Calculations on carbon-site sodium in 3C-SiC (charge state +3, off-center Na, free-carrier scattering neglected, defect concentration 1×10²⁰ cm⁻³) with r2SCAN + T-matrix and Boltzmann transport (remark: this method missed its lab check on dopants that give free carriers; rough, as an atom is too loosely held to be harmonic) yield a lattice thermal conductivity κL at 300 K in the mass-only approximation for defect scattering of 462 W/(m·K).
Calculations on an O atom (neighbours Zn at 1.99 Å (which has 3 O), In at 2.07 Å (6 O), In at 2.19 Å (6 O), In at 2.47 Å (7 O); 2.87 Å from the defect) at interstitial H (charge -1; as H on metal; nearest metals Zn at 1.6 Å, Zn at 1.7 Å, In at 2.6 Å, In at 2.7 Å and In at 3.5 Å) in amorphous mixed oxide of indium, gallium and zinc in the atomic proportions 3:1:1 with DFT-r2SCAN (remark: such values missed their lab check; a learned potential made the glass; usually not the lowest form at this charge; includes a lasting rearrangement of the glass; the sign means little, as η is near 1) yield a ¹⁷O quadrupolar coupling constant C_Q of -2.87 MHz and a quadrupole asymmetry parameter η of 0.91.
With DFT-r2SCAN, we obtain for Cu at the fcc Ir Σ5 (210)[001] symmetric tilt GB (substitutional at the most open Ir site, one solute per 0.83 nm²) (remark: this method missed its lab check) a solute segregation energy, referenced to a substitutional site in bulk Ir (negative values favour segregation) of -0.09 eV.
With rev-vdW-DF2, we obtain for CH3CH(CH3)C(CH3)CH3 adsorbate on RuAl(100), Al-terminated (remark: this method missed its lab check) a ΔE_form (ref. CH4(g) and H2(g)) of 3.18 eV.
With PBEsol on HSE06 geometries, we obtain for an oxygen–oxygen defect pair (O_i–O_i) in HfZrO4 (space group No. 7) (polar orthorhombic phase, Hf and Zr in alternate (001) planes, charge +1, spin 1/2, about C1 symmetry, nucleus: Zr with 7 O at 2.04 to 2.25 Å, 2.18 Å from the atom with the most spin) (remark: this charge is never the stable one) a ⁹¹Zr quadrupole coupling constant CQ of -29.6 MHz and an integrated spin magnetization in the atom's Voronoi volume of -0.001 electrons.
With r2SCAN-D4//ωB97X-D3(BJ), we obtain for the gas-phase reaction CH3CH2SH + Si(OCH3)(OSiH3)3 → CH3OH + Si(OSiH3)3(SCH2CH3) (second reactant: a molecular model of a methoxy group; surface modeled: silica) (remark: not checked against measurements) an enthalpy change of the reaction at 298 K of 57.5 kJ/mol.
With r2SCAN+rVV10, we obtain for the etch step *AlCl + *O + HF(g) + H2O(g) → *AlCl-F + *O-H + H2O(g) (HF splitting its H-F bond over AlCl and O, with H2O as the proton's relay) on alpha-Al2O3 (0001) after chlorination, with 5.1 singly coordinated Cl and 5.1 bridging OH per nm² (1.37 nm² supercell) (remark: the saddle covers only a later part of the step) a Al-F distance at the transition state (a bond that the reaction forms) of 1.79 Å, a O-H distance at the transition state (a bond that the reaction forms, shorter of two) of 0.98 Å, a O-H distance at the transition state (a bond that the reaction forms, longer of two) of 1.98 Å, a scissile F–H bond length in the transition structure of 3.06 Å, a scissile O–H bond length in the transition structure of 1.00 Å and a lower bound on the magnitude of the TS imaginary frequency of 391 cm⁻¹.
With DFT-PBEsol, we obtain for interstitial Co in Ni2Al3 (space group P-3m1) (remark: not checked against measurements; it's magnetic in only some functionals) a defect formation energy relative to the lowest-energy Co site at the Ni-rich limit where a native defect becomes spontaneous of 0.00 eV, a defect formation energy relative to the lowest-energy Co site at the Al-rich limit where a native defect becomes spontaneous of 0.77 eV and a formation energy above that of the most favorable Co site, for chemical potentials at the middle of their allowed range of 0.31 eV.
With rev-vdW-DF2//r2SCAN+rVV10, we obtain for SiH2I2 adsorbed on amorphous InGaZnO4 with 6.9 OH per nm² (coverage 0.86 per nm², reacted: split into SiH2 (on O), I (on Zn) and I (on In), 2 I-Si bonds opened) (remark: not checked against measurements; one small patch, and a learned potential made the glass; the surface is metastable, as it has a lower form; other products may be lower) a reactive adsorption energy relative to the gas-phase molecule (negative = exothermic) of -3.33 eV.
Calculations on the reaction Zr* + 4 F* + 3 HBr(g) → Zr vacancy + ZrFBr3(g) + 3 HF(g) at a top Zr atom (originally bonded to 6 F) on β-ZrF4(-111) slab (surface unit cell of 1.80 nm²) with HSE06-D3(BJ)//r2SCAN+rVV10 (remark: r2SCAN+rVV10 missed its lab check on which materials etch) yield an overall reaction energy per atom removed of 2.75 eV.
With BEEF-vdW on rev-vdW-DF2 geometries, we obtain for an ordered monolayer of the phosphonic acid C12H11O3P (R-PO(OH)2 → RPO3H* + ½ H2, R = biphenyl-4-yl) on Mo(110) (clean surface) (remark: not checked against measurements; a small difference, which magnifies errors) a reaction energy per additional molecule as coverage goes from 3.58 to 4.09 nm⁻² (negative if favourable) of -3.1 eV and a reaction energy per additional molecule as coverage goes from 4.09 to 4.77 nm⁻² (negative if favourable) of -2.9 eV.
With optB88-vdW//rev-vdW-DF2, we obtain for SiF2CH3 adsorbed on Mo/Si-terminated tetragonal MoSi2(110) (remark: the same calculation in rev-vdW-DF2 missed its lab check) a formation energy w.r.t. CH4(g) + SiH4(g) + HF(g) + H2(g) of -3.41 eV.
Calculations on the wet-etch step in which aqueous HF2⁻ cleaves the Ge-H bond of the Ge cluster model GeH(GeH3)2-H (with 2 extra water molecules treated explicitly, 1 mol L⁻¹ etchant, direct pathway involving no adduct) with ωB97M-V/SMD//B3LYP-D4 (remark: this method missed its lab check; the change with temperature is unreliable; ωB97M-V's barriers for Ge and SiGe are far above those from measured etch rates) yield a ΔG‡(80 °C, largest rise from reactants or any earlier minimum) of 141.2 kJ/mol and a lg(k/s⁻¹) per bond from Eyring theory at 80 °C and c(etchant) = 1 mol/L of -8.0.
Calculations on indium-site calcium in bixbyite In2O3 (space group No. 206) (charge +1, spin 1, on the In site with 6 O at a mean 2.18 Å, about Ci symmetry, nucleus: In with 6 O at 2.12 to 2.32 Å, 4.81 Å from the atom with the most spin, mean of 2 alike) with DFT-HSE06 (remark: a lower, rearranged state exists) yield a NQCC of ¹¹⁵In of -91.8 MHz, a η of 0.81, an integrated spin magnetization in the atom's Voronoi volume of -0.001 electrons, an integrated s spin density inside the atomic PAW sphere of -0.002 electrons, an integrated p spin density inside the atomic PAW sphere of -0.001 electrons and a d-orbital spin population in the atom's PAW sphere of 0.002 electrons.
Calculations on a Ga dangling bond back-bonded to three N atoms near the interface of SiO2 on the polar faces of Al0.25Ga0.75N (0.6 Å into the Al0.25Ga0.75N from interface 1, the metal face, (0001), of Al0.25Ga0.75N against SiO2, total charge 0, reaction: Ga• + HCl → Ga-Cl + H) with r2SCAN+rVV10 (remark: one path at one site in one model; the released atom ends up bonded, not free; an end point may not be fully relaxed; may include a change elsewhere in the stack; more than one step, with one saddle converged; not checked against measurements) yield an energy of the transition state relative to the final state of 0.88 eV.
Calculations on a Ga atom (bonded to 5 O; 2.75 Å from the defect) at interstitial H (charge +1; as a hydroxyl; nearest metals Zn at 2.3 Å, In at 2.3 Å, Zn at 2.4 Å, Ga at 2.7 Å and Zn at 3.0 Å) in amorphous mixed oxide of indium, gallium and zinc in the atomic proportions 2:1:3 with DFT-r2SCAN (remark: such values missed their lab check; a learned potential made the glass) yield a ⁷¹Ga quadrupolar coupling constant C_Q of -20.8 MHz and a quadrupole asymmetry parameter η of 0.33.